Calculations on CsCdIBr$_{2}$ (No. 123) (on the lattice of CsPbIBr2) with r2SCAN yield a nearest-neighbor distance averaged over all atoms of 3.262 Å and a ⟨d$_{NN}$⟩ (Cd site, 6-fold coordination) of 3.043 Å. Calculations on PrMn$_{2}$Fe$_{2}$Sn$_{2}$ (No. 58) with PBE yield a volume of 18.5 Å3/atom.